Calculated properties

Tl2OsBr2Cl4 (C2/m) was studied in r²SCAN+rVV10, where its electron density of states mass equals 6.1 m_e, its effective density of conduction states at 300 K equals 3.8e+20 per cm³, its distance to the next conduction band of its spin equals 0.04 eV, its hole mass equals 3.7 m_e, its hole density of states mass equals 4.6 m_e and its effective density of valence states at 300 K equals 2.4e+20 per cm³. LiAgSe (Pmn21) was studied in DFT (r2SCAN), where its electron density of states mass equals 0.24 m_e, its effective density of conduction states at 300 K equals 2.9e+18 per cm³, its distance to the next conduction band equals 1.18 eV, its hole mass equals 0.36 m_e, its hole density of states mass equals 0.56 m_e and its effective density of valence states at 300 K equals 1e+19 per cm³.